{"formula": "LaPt2P2", "sg": "P4/nmm, no. 129", "xc": "r²SCAN", "absorption cross section per unit volume of a small sphere in water from 400 to 700 nm [μm²/μm³]": 14, "absorption cross section per unit volume of a small sphere in water from 700 to 1350 nm [μm²/μm³]": 7.4}